DFT results

1. h-BN (space group P6_3/mmc), B_N-C_N associate, at the measured lattice, charge -1: DFT (r2SCAN) (remark: such values missed their lab check, which had only other elements) initial-state B 1s binding-energy shift from the perfect crystal (one atom 3.7 Å from the defect's centre) -1.28 eV, initial-state B 1s binding-energy shift from the perfect crystal (one atom 4.0 Å from the defect's centre) -0.61 eV
2. cubic BAs (space group F-43m), Si_B-H_i associate, charge 0: DFT (r2SCAN) (remark: such values missed their lab check, which had only other elements; one k-point can split like atoms by about 0.3 eV) initial-state B 1s binding-energy shift from the perfect crystal (mean over 3 atoms 2.6 Å from the defect's centre) 0.05 eV, initial-state B 1s binding-energy shift from the perfect crystal (mean over 4 atoms 3.6 Å from the defect's centre) 0.04 eV